First-principles data

| crystal | system | method | remark | mean bond distance of the stretching bonds [angstrom] |
|---|---|---|---|---|
| amorphous SiO2 surface with 4.1 OH groups per nm² | band of the C-C stretch of CH2 bonded to C and Si (mixed with the C-C stretch of CH3 bonded to C; rock of CH3 bonded to C; one mode per cell) at the reacting site before the step O-H* + O-Si(nPr)Cl2* → (O)2Si(nPr)Cl* + HCl (earlier: Si(nPr)Cl3 binds at O-H and loses Cl as HCl), 1.5 nm² per periodic cell | DFT (PBEsol) | one small patch, and a learned potential made the glass | 1.531 |
| β-Si3N4(0001) surface terminated with 6.0 NH2 and 6.0 NH per nm² | band of the symmetric N-H stretch of weakly hydrogen-bonded NH2 bonded to Si (3 modes per cell) at the reacting site before the step N-H* + RuCp2 → N-Ru(C5H5)* + CpH, 1.5 nm² per periodic cell | HSE06-D3(BJ) | - | 1.009 |
| Ru(0001) with hcp-site O at one-quarter-monolayer coverage in a (2×2) arrangement | band of the C-H stretch of CH bonded to two C and Pt (4 modes per cell) at the reacting site after the step Pt(MeCp)Me3 → C9H15Pt* + H* (Pt(MeCp)Me3 dissociates at a C-H bond of the ring's methyl), 1.0 nm² per periodic cell | DFT (PBEsol) | the product may have lower forms | 1.091 |